First-principles data

compound & system & theory & remark & result \\
\hline
outward migration of B at the FM Ni(100) surface & 1.8 B nm⁻², initial state: lowest-energy site 2.15–4.3 Å deep, final state: lowest-energy site ≤ 2.15 Å deep & rev-vdW-DF2 & not checked against measurements; a whole plane shifted sideways, so it may depend on the slab's size; the saddle leads to a state with a displaced host atom & zero-point-exclusive overall barrier height 0.89 eV; shift in activation energy due to zero-point vibrations -0.05 eV; attempt frequency ν$_0$ (T = 300 °C) 1.1e+13 s⁻¹ \\
oxygen outdiffusion at the titanium (0001) surface & oxygen at 1.9 atoms/nm², resurfacing from the most favorable site at most 2.15 Å deep to the most favorable surface site & r2SCAN+rVV10 on rescaled rev-vdW-DF2 geometries & the same calculation in rev-vdW-DF2 missed its lab check; magnetic, but relaxed without spin & zero-point-exclusive overall barrier height 0.93 eV \\
F diffusion away from the bulk at the Al-terminated NiAl(100) surface & initial state: most stable site 2.15–4.3 Å deep, final state: most stable subsurface site down to 2.15 Å, moving atom: the most weakly adsorbed of 3 F per cell (4.5 nm⁻²), others remain adsorbed & BEEF-vdW on rescaled rev-vdW-DF2 geometries & not checked against measurements & zero-point-exclusive overall barrier height 0.14 eV \\
Si(111) with a single hydrogen atom chemisorbed on each first-layer silicon atom & etch step (*Si)GeH2Cl + H(g) → *Si• + GeH3Cl(g) (H• breaking the last Ge-Si back bond, from the Ge side), computational cell spanning 1.15 nm² in the surface plane & HSE06-D3(BJ)//r2SCAN+rVV10 with a CCSD(T) cluster correction & this method missed its lab check on barriers; for an etchant aimed at that atom, though a free one may go elsewhere; no saddle was found; semilocal DFT tends to lower or remove radicals' barriers & largest forward energy span between any two states of the reaction profile, including desorption 0.28 eV \\
amorphous HfF$_4$ (a-HfF$_4$) & ligand transfer F* + TiCl4 → Cl* + TiFCl3, which hands Cl to a top Hf atom (originally bonded to 6 F), simulation cell with a 1.39 nm² cross-section parallel to the surface & rev-vdW-DF2//r2SCAN+rVV10 & r2SCAN+rVV10 missed its lab check on barriers; a higher saddle may lie on the way; a lower path may exist; a more strongly bound state lies off this path; one site of one small amorphous model & effective activation energy E$_a$,eff (largest uphill climb from any state to a later one, desorption included) 0.59 eV \\
hydroxylated (101) face of α-cristobalite (SiO$_2$) bearing 4.9 Q³ silanols per nm² & etch step (*O)3SiF + HCl(g) + NH3(g) → (*O)2SiClF + *OH + NH3(g) (HCl breaking the Si-O back bond, with NH3 as the proton's relay), computational cell spanning 1.63 nm² in the surface plane & r2SCAN+rVV10 & this method missed its lab check on barriers; a better way to the gas may need less; a higher saddle may lie on the way; a proton is already shared or passed in the adsorbed state; the saddle covers only a later part of the step & largest forward energy span between any two states of the reaction profile, including desorption 2.67 eV \\
amorphous AlOF (a-AlOF) & ligand transfer F* + BBr3 → Br* + BFBr2, which hands Br to a top Al atom (originally bonded to 4 F and 2 O), simulation cell with a 1.39 nm² cross-section parallel to the surface & r2SCAN+rVV10 & this method missed its lab check on barriers; a lower path may exist; includes a rearrangement after desorption; one site of one small amorphous model; the saddle may be that of another motion; the starting site has a lower form & effective activation energy E$_a$,eff (largest uphill climb from any state to a later one, desorption included) 0.96 eV \\
phosphorus outdiffusion at the palladium (111) surface & 1.7 P nm⁻², initial state: lowest-energy site 2.15–4.3 Å deep, final state: lowest-energy site ≤ 2.15 Å deep & BEEF-vdW on rescaled rev-vdW-DF2 geometries & not checked against measurements & zero-point-exclusive overall barrier height 2.08 eV \\
beta-Si$_3$N$_4$ (0001) surface, 6.0 NH$_2$/nm² + 6.0 NH/nm² & reaction N-H* + HfBr4 → N-HfBr3* + HBr (first ligand exchange), cell cross-section 1.50 nm² parallel to the surface & ωB97M-V//r2SCAN+rVV10 & r2SCAN+rVV10 missed its lab check on barriers; a lower path may exist; the path ends above the lowest product, and the step's own rise may be far lower & maximum uphill energy along the full pathway through desorption, from any state to any later one 1.03 eV \\
Si0.5Ge0.5(100)-(2×1), with one F on each dimer atom & etch step (*Si)SiF3 + F(g) → *Si• + SiF4(g) (F• breaking the last Si-Si back bond; once the site has reacted with 2 F2), at a site where one Si atom starts bonded to F at 1.56, F at 1.58, F at 1.59, Si at 2.34 Å, 1.22 nm² cell & RPBE//r2SCAN+rVV10 & r2SCAN+rVV10 missed its lab check on barriers; its electronic state is in doubt; no saddle was found; one random arrangement of the alloy; semilocal DFT tends to lower or remove radicals' barriers & effective activation energy E$_a$,eff (largest uphill climb from any state to a later one, desorption included) 0.00 eV \\
fluorine-passivated wurtzite ZnO(10-10) with 11.9 fluorine atoms per nm² & ligand transfer F* + Al(NMe2)3 → NMe2* + AlF(NMe2)2, which hands NMe2 to a top Zn atom (originally bonded to 4 F and 1 O), simulation cell with a 1.34 nm² cross-section parallel to the surface & rev-vdW-DF2//r2SCAN+rVV10 & r2SCAN+rVV10 missed its lab check on barriers; a lower path may exist; a more strongly bound state lies off this path; its electronic state is in doubt; the surface is metastable, as it has a lower form & effective activation energy E$_a$,eff (largest uphill climb from any state to a later one, desorption included) 1.36 eV \\
hydroxylated ZrO$_2$(-111) (monoclinic) with 2.3 terminal OH, 2.3 bridging OH and 2.3 H$_2$O per square nanometre & reaction O-H* + Sn(NMe2)4 → O-Sn(NMe2)3* + HNMe2 (first ligand exchange), cell cross-section 1.33 nm² parallel to the surface & RPBE//r2SCAN+rVV10 & r2SCAN+rVV10 missed its lab check on barriers; a barrierless path may exist; a lower path may exist; the path ends above the lowest product, and the step's own rise may be far lower & maximum uphill energy along the full pathway through desorption, from any state to any later one 0.98 eV \\